First-principles data

Formula & System & Functional & Remark & Bader charge of the In atom [e] & Total Bader charge of the ligands [e] & Outward displacement of the In atom [Å] & Length of the In atom's shortest bond to the surface [Å] & Number of the In atom's remaining bonds to the surface \\
\hline
pristine bixbyite In2O3(111) surface & top In atom (originally bonded to 5 O) carrying 2 CF3COO (the surface has 2 H on its O atoms), 1.78 nm^2 surface supercell & r2SCAN+rVV10 & a state may be metastable & 2.01 & -1.53 & 0.64 & 2.09 & 4 \\